DFT results

With PBEsol, we obtain for LaIn2N3 (P-3m1) (at the lattice parameters of LaSc2N3) an elastic stiffness c33 of 357.8 GPa and an elastic stiffness c44 of 73.12 GPa.